DFT results

r²SCAN predicts that Sc<sub>3</sub>Hf (P2<sub>1</sub>/m) has a mean distance from Hf to its 12 nearest neighbours of 3.209 Å.

r²SCAN gives HfZrAl (C2/m) (superlattice with 2/2 periodicity) a mean distance from Hf to its 12 nearest neighbours of 3.063 Å and a mean distance from Zr to its 12 nearest neighbours of 3.079 Å.